Computed values

## HgB2CSn [No. 31]
PBEsol results
formation energy from the elements: 0.6 eV/atom

## BiPd [P63/mmc]
revPBE results
remark: doubtful: it includes the strain energy of another functional's geometry
formation energy from the elements: -0.3 eV/atom